Compound, Symmetry, Functional, Result
HfMn6Ga2Sn4, P6/mmm, DFT (r2SCAN), occupation n_4p per Ga atom 2.7; normalized first moment of the occupied Ga 4p projected density of states about E_F -3.19 eV; occupation n_5s per Sn atom 1.5; normalized first moment of the occupied Sn 5s projected density of states about E_F -7.57 eV; occupation n_5p per Sn atom 2.9; normalized first moment of the occupied Sn 5p projected density of states about E_F -3.45 eV
CaLa3Y2Te6, C2/m, r2SCAN+rVV10, V/N 32 A^3/atom
SrCu5Au7, Imm2, DFT (r2SCAN), mean Bader basin volume V_Bader of Sr 16.4 Å³; mean Bader basin volume V_Bader of Cu 11.9 Å³; mean Bader basin volume V_Bader of Au 19.8 Å³
Ag2MnGeS4, Pna21, DFT (r2SCAN), Mn-site V_zz 1.72 ×10²¹ V/m²; electric field gradient asymmetry η at the manganese nucleus 0.95; magnitude of the Mn quadrupole coupling constant 13.7 MHz; highest nuclear quadrupole resonance frequency of manganese 3.65 MHz; Ge-site V_zz 0.71 ×10²¹ V/m²; electric field gradient asymmetry η at the germanium nucleus 0.44
AlSbSe4, C2/m, r2SCAN+rVV10, average Al Bader charge 2.23 e; average Sb Bader charge 1.26 e; average Se Bader charge -0.87 e
Ca2ZrSnO6, R3, DFT (r2SCAN), second-order elastic constant C15 -1.5 GPa
RbZnAlAs2, Cmme, r2SCAN+rVV10 shifted to the HSE06 gap, "n (E ∥ a, λ = 589 nm) 3.22; refractive index for 589 nm light polarised parallel to the b-axis 2.82; c-axis refractive index at 589 nm 3.21"
La3NTeSe, P21/m, r2SCAN+rVV10, mean Bader basin volume V_Bader of La 27.4 Å³; mean Bader basin volume V_Bader of N 16.7 Å³; mean Bader basin volume V_Bader of Te 47.5 Å³; mean Bader basin volume V_Bader of Se 36.0 Å³